{"compound": "sp²-bonded amorphous BN", "system": "one NH3 molecule, site of lowest insertion energy in one supercell, nearest atom of the unperturbed glass 2.03 Å from its center, tightest contact N–B 1.53 Å", "method": "rev-vdW-DF2 on r²SCAN+rVV10 geometries", "remark": "not checked against measurements; the glass is a bond-switching model; bonds of the glass change; for the intact gas, which may also react with the glass", "solution energy (from the free gas, negative if bound) [eV]": -2.78}
{"compound": "YPtSn", "space_group": "Pnma", "system": "r2SCAN structure, axes b < a < c", "method": "LAK + Boltzmann transport with a constant relaxation time", "remark": "the same calculation in r2SCAN missed its lab check on Hall coefficients for a constant mean free path; a component's sign depends on the scattering that is assumed; so anisotropic that a polycrystal's value can lie far from the mean", "ordinary weak-field Hall coefficient at 295 K (negative if electron-like) (field along a) [×10⁻¹⁰ m³/C]": 8.59, "ordinary weak-field Hall coefficient at 295 K (negative if electron-like) (field along b) [×10⁻¹⁰ m³/C]": 0.646, "ordinary weak-field Hall coefficient at 295 K (negative if electron-like) (field along c) [×10⁻¹⁰ m³/C]": 5.05, "ordinary weak-field Hall coefficient at 295 K (negative if electron-like) (averaged over directions) [×10⁻¹⁰ m³/C]": 4.76}
{"compound": "monoclinic HfO2", "system": "Os at the Hf position (OsHf), net spin moment: 1 μB for charge -3, 0 μB for charge -4, metastable defect configuration for charge -3", "method": "DD-r²SCAN", "remark": "one charge is never the lowest (negative U); such values missed their lab check", "vertical emission energy if radiative (electron capture at charge -3) [eV]": 0.77, "vertical photoionization energy (electron release from charge -4) [eV]": 2.72}
{"compound": "Cu(111) (clean surface)", "system": "N atom (in N2; bonded to N) of reacted N2O (split into N2 (on Cu) and O (on Cu)), θ = 1.14 nm⁻²", "method": "RPBE ΔSCF on r²SCAN+rVV10 geometries", "remark": "other products may be lower", "core-level N 1s binding energy (from the Fermi level, calibrated to one measured line) [eV]": 399.60}
{"compound": "gas-phase dissociative electron attachment e⁻ + SeH(iPr) → SeH⁻ + iPr", "method": "ωB97M-V//ωB97X-D3(BJ)", "remark": "not checked against measurements", "thermochemical threshold energy at 0 K [eV]": 0.44}
{"compound": "ZnInGaO4", "space_group": "R3m, rhombohedral", "system": "Cr interstitial (Cr_i), atoms exchanged with reservoirs of the pure elements", "method": "rev-vdW-DF2 with HSE06 band edges", "remark": "a lower state may be missing; an unsure finite-size correction; the guest may have taken a host atom's site; not checked against measurements", "formation energy with Fermi level in mid gap [eV]": -0.78, "most stable charge with Fermi level in mid gap [e]": 4}
{"compound": "bare W(110) slab", "system": "(cyclopentadienyl)trimethoxohafnium adsorbed on a full inhibitor layer of (dimethylamino)trimethylsilane (bound by SiMe3(NMe2) → SiC5H14N* + ½ H2; 2.0 per nm²), in-plane cell area 1.48 nm²", "method": "rev-vdW-DF2//r²SCAN+rVV10", "remark": "not checked against measurements", "molecular adsorption energy (negative if bound) [eV]": -0.59}
{"compound": "a-Ga-Zn-O (cation ratio Ga:Zn = 1:1)", "system": "Ga atom (bonded to 4 O at 1.76 to 1.96 Å), defect-free quenched configuration #2", "method": "r²SCAN with semicore states", "remark": "such values missed their lab check; a learned potential made the glass", "quadrupole coupling C_Q of ⁷¹Ga [MHz]": 29.0}
{"compound": "SiH4 on GaAs(100)(2×2) terminated by As dimers carrying one H per dimer", "system": "undissociated, 0.78 molecules/nm²", "method": "r²SCAN+rVV10", "deformation energy of the surface [eV]": 0.00, "deformation energy of the adsorbate [eV]": 0.00, "interaction energy of the deformed adsorbate and surface [eV]": -0.25, "nonlocal dispersion term of the adsorption energy [eV]": -0.16, "zero-point energy change on adsorption [eV]": 0.03, "highest harmonic wavenumber of the adsorbate [cm-1]": 2240}
{"compound": "clean Si(001)-(2×1)", "system": "reaction AsH3(g) → AsH2* + H* (dissociative adsorption) at neighbouring atoms of two dimers in one row (bare Si and bare Si), in-plane supercell area 2.36 nm²", "method": "rev-vdW-DF2//r²SCAN+rVV10", "remark": "not checked against measurements; a state with two lone dangling bonds may have a lower, spin-polarized form", "reaction energy (from the separated reactants to the product) [eV]": -1.97}
{"compound": "gaseous Cu(acac)(C2Me2)", "system": "C2Me2: 2-butyne, acac: acetylacetonato", "method": "PBE0-D3(BJ)", "Cu-O distance (centre to ligand) [Å]": 1.925, "Cu-C distance (centre to ligand) [Å]": 1.927, "intrinsic atomic orbital charge on the central Cu [e]": 0.93, "Bader charge on the central Cu [e]": 0.76}
{"compound": "gas-phase reaction Si(nPr)(OMe)3 → Si(OMe)3 + nPr", "method": "r²SCAN-D4//PBE0-D3(BJ)", "bond dissociation enthalpy at 298 K [kJ/mol]": 355.4}
{"compound": "elementary step CCHCHCHC(C)CHC* → CCHC(C)CHCHCC* + H* on CO-covered Ru(0001) with 3.9 preadsorbed CO per nm²", "system": "slab cell with a surface area of 1.02 nm²", "method": "optB88-vdW//rev-vdW-DF2", "remark": "the same calculation in rev-vdW-DF2 missed its lab check on clean surfaces' barriers; the barrier may be too high, as the path starts above the reactants' lowest state", "activation barrier from the adsorbed reactant [eV]": 1.67, "reverse activation barrier from the separately adsorbed products [eV]": 1.03, "energy of the transition state less that on the clean surface, both relative to the gas [eV]": 0.28}
{"compound": "non-crystalline In–Ga–Zn oxide with [In]:[Ga]:[Zn] = 4:2:3", "system": "In atom (bonded to 6 O; 2.98 Å from the defect) at interstitial H (charge -1; as a hydroxyl; nearest metals Ga at 2.4 Å, Zn at 2.5 Å, Ga at 2.8 Å, Ga at 2.9 Å and In at 3.0 Å)", "method": "HSE06 on r²SCAN geometries", "remark": "such values missed their lab check, which had only other elements; a learned potential made the glass; it may ionize in a larger cell; metals trap two of the electrons, and in HSE06 such forms are almost never as stable as charge +1; includes a lasting rearrangement of the glass", "quadrupole coupling C_Q of ¹¹⁵In [MHz]": -190}
{"compound": "gaseous MgCp(NCO)", "system": "name: (cyclopentadienyl)(isocyanato)magnesium", "method": "ωB97M-V//ωB97X-D3(BJ)", "C 2p share of the orbital emptied by vertical ionization [%]": 94, "root-mean-square radius of the orbital emptied by vertical ionization [Å]": 1.9}
{"compound": "gaseous Zr(NH2)2", "system": "name: diamidozirconium", "method": "r²SCAN-D4//ωB97X-D3(BJ)", "remark": "not checked against measurements; a ground state's spin is unsure; not a one-electron transition, so may not be a spectrum's first strong band", "vertical ionization energy [eV]": 6.10}
{"compound": "a-Ga-Zn-O (cation ratio Ga:Zn = 5:1)", "system": "Ga atom (neighbours O at 1.79, 1.82, 1.89 and 1.90 Å; nearest metal Ga at 2.89 Å; 4.72 Å from the defect) at an O vacancy (charge +1; the missing O was bonded to 3 Ga; nearest metals Ga at 1.6 Å, Ga at 2.7 Å, Ga at 2.8 Å, Ga at 3.1 Å and Ga at 3.4 Å)", "method": "LAK on r²SCAN geometries", "remark": "a learned potential made the glass; this form is never the stable one in HSE06", "net s spin on the atom (in its PAW sphere) [electrons]": 0.001, "net p spin on the atom (in its PAW sphere) [electrons]": 0.001, "net d spin on the atom (in its PAW sphere) [electrons]": 0.000}
{"compound": "non-crystalline In–Ga–Zn oxide with [In]:[Ga]:[Zn] = 2:1:3", "system": "O atom (bonded to 1 In and 2 Zn; to 2 In and 2 Zn without the defect; 2.00 Å from the defect) at interstitial H (charge -1; as a hydroxyl; nearest metals In at 2.5 Å, Zn at 2.7 Å, In at 2.8 Å, In at 2.8 Å and In at 3.1 Å)", "method": "r²SCAN", "remark": "such values missed their lab check; a learned potential made the glass; it may ionize in a larger cell; metals trap two of the electrons, and in HSE06 such forms are almost never as stable as charge +1; includes a lasting rearrangement of the glass", "quadrupole coupling C_Q of ¹⁷O [MHz]": 4.39, "field-gradient asymmetry η": 0.79}
{"compound": "the gas-phase dissociation HfO2⁻ → HfO + O⁻", "method": "ωB97M-V//ωB97X-D3(BJ)", "remark": "not checked against measurements", "dissociation energy at 0 K [eV]": 5.88}
{"compound": "amorphous Y2Si2O7", "system": "reaction Y-O + HF → Y-F + H-O of one molecule with one Y-O bond, at one 2.26 Å bond picked for a low transition state and for a low product, with the attacked Y bonded to 8 O, and the leaving O to 1 Si and 2 Y at angles of 98° and 141° to the bond", "method": "PBE0-D3(BJ) on r²SCAN+rVV10 geometries", "remark": "the same calculation in r2SCAN+rVV10 missed its lab check on reaction energies; a learned potential made the glass; other bonds change too; the search is unsure in glasses with a metal; the molecule falls apart with no barrier; the attacked bond doesn't fully break", "reaction energy (from the free gas and the empty glass, negative if favourable) [eV]": -2.23}
{"compound": "polar o-phase (Pca21) ZrO2 (100) film with 3 layers of metal ions and vacuum on both sides", "system": "bare slab, polar direction along c", "method": "one-shot HSE06 on r²SCAN+rVV10 orbitals and geometries", "remark": "not checked against measurements; the film left that phase as it relaxed, and what it became depends on the search; the k-mesh can miss a band edge", "ionisation energy (mean of both faces) [eV]": 8.39, "electron affinity (mean of both faces) [eV]": 3.17, "calculated band gap (counting any surface states) [eV]": 5.2}
{"compound": "non-crystalline In–Ga–Zn oxide with [In]:[Ga]:[Zn] = 3:1:2", "system": "O atom (bonded to 1 In, 1 Ga and 2 Zn; 3.91 Å from the defect) at an O vacancy holding two H (charge 0; as two H on metals; the missing O was bonded to 4 In; nearest metals In at 1.9 Å, In at 2.2 Å, In at 2.4 Å, In at 2.4 Å and Ga at 3.4 Å)", "method": "HSE06 on r²SCAN geometries", "remark": "such values missed their lab check; a learned potential made the glass", "quadrupole coupling C_Q of ¹⁷O [MHz]": -2.75}
{"compound": "gas-phase reaction Si(CH3)2(N(CH3)2)2 + cyclo[NHSiH2NHSiH2] → Si(CH3)2(N(CH3)2)(NHSiH2NHSiH2N(CH3)2)", "system": "second reactant: a molecular model of a silazane ring of two Si; surface modeled: silicon nitride", "method": "PBE0-D3(BJ)//ωB97X-D3(BJ)", "remark": "not checked against measurements; a structure keeps a stray imaginary mode", "reaction enthalpy at 298 K [kJ/mol]": -115.0}
{"compound": "model SiOCH: methylated a-SiO2, 2.8 Si-CH3 nm⁻², 1.4 OH nm⁻²", "system": "trimethylamine adsorbed, in-plane cell area 1.45 nm²", "method": "transition-state theory on optB88-vdW//r²SCAN+rVV10", "remark": "not checked against measurements; one patch of a glass that a learned potential made; the slab may have a lower form", "Arrhenius activation energy of molecular desorption (250 °C) [eV]": 0.82, "log10 of the rate constant of molecular desorption in s⁻¹ (150 °C)": 6.4, "log10 of the rate constant of molecular desorption in s⁻¹ (250 °C)": 8.3, "log10 of the rate constant of molecular desorption in s⁻¹ (350 °C)": 9.5, "log10 of the rate constant of molecular desorption in s⁻¹ (450 °C)": 10.4}